First-principles data

When NiWO4 (P2/c) (+1.5% uniaxial strain along [010]) is calculated with HSE06, the longest center-to-vertex distance in the O coordination polyhedron is 2.122 Å and the average strain perpendicular to the loading direction is -0.460 %.

We ran r2SCAN on triclinic ordered Ta1.5Nb0.5O5 (P1) (-1.5% uniaxial strain along [100]) and found that its longest center-to-vertex distance in the O coordination polyhedron is 2.196 Å and its average strain perpendicular to the loading direction is 0.414 %.

When monoclinic C24H20O4 (P21/c) (at 4 GPa) is calculated with r²SCAN+D3(BJ), the longest center-to-vertex distance in the O coordination polyhedron is 1.433 Å and the volume strain ε_V is -16.05 %.

We ran HSE06 on orthorhombic scandium oxide Sc2O3 (Pbca) (+1.2% biaxial strain in the (100) plane) and found that its longest center-to-vertex distance in the O coordination polyhedron is 2.237 Å and its lattice strain perpendicular to the (100) planes is -0.904 %.

When hanawaltite (Cl2Hg7O3) (+1% biaxial strain in the (001) plane) is calculated with HSE06, the longest center-to-vertex distance in the O coordination polyhedron is 2.319 Å and the lattice strain perpendicular to the (001) planes is -1.566 %.

We ran rVV10 on monoclinic C26H28N4O2 (P21/c) and found that its longest center-to-vertex distance in the O coordination polyhedron is 1.250 Å.

We ran HSE06+D3 on C10H10O2S2 (C2/c) (-1.5% biaxial strain in the (010) plane) and found that its longest center-to-vertex distance in the O coordination polyhedron is 1.420 Å and its lattice strain perpendicular to the (010) planes is 1.961 %.

We ran r2SCAN on triclinic ordered Hf0.25Zr0.75O2 (P1) (-0.75% biaxial strain in the (001) plane) and found that its longest center-to-vertex distance in the O coordination polyhedron is 2.259 Å and its lattice strain perpendicular to the (001) planes is 0.510 %.

We ran HSE06+D3 on C5BCl2MnO5 (Fdd2) and found that its longest center-to-vertex distance in the O coordination polyhedron is 1.143 Å.

When C2H12N12O4 (C2/c) (at 1 GPa) is calculated with HSE06+D3, the longest center-to-vertex distance in the O coordination polyhedron is 1.003 Å and the volume strain ε_V is -3.515 %.

We ran HSE06 on orthorhombic O2Si (Ama2) (at 16 GPa) and found that its longest center-to-vertex distance in the O coordination polyhedron is 1.604 Å and its volume strain ε_V is -28.55 %.

We ran r²SCAN+D3(BJ) on montroydite (HgO) (Pnma) (-2.4% uniaxial strain along [010]) and found that its longest center-to-vertex distance in the O coordination polyhedron is 2.069 Å and its average strain perpendicular to the loading direction is 0.559 %.

We ran r2SCAN on orthorhombic titanium chromium niobium oxide TiCr2NbO8 (C222) (at 3 GPa) and found that its longest center-to-vertex distance in the O coordination polyhedron is 2.001 Å and its volume strain ε_V is -1.529 %.

We ran rVV10 on triclinic C18H10F3NO6S4 (P-1) and found that its longest center-to-vertex distance in the O coordination polyhedron is 1.467 Å.

When CaMn2O5 (Pmmn) (+2% uniaxial strain along [001]) is calculated with r2SCAN, the longest center-to-vertex distance in the O coordination polyhedron is 1.923 Å and the average strain perpendicular to the loading direction is -0.404 %.

When double perovskite La2NaO6Ta (-0.5% biaxial strain in the (001) plane) is calculated with HSE06, the longest center-to-vertex distance in the O coordination polyhedron is 1.998 Å and the lattice strain perpendicular to the (001) planes is 0.587 %.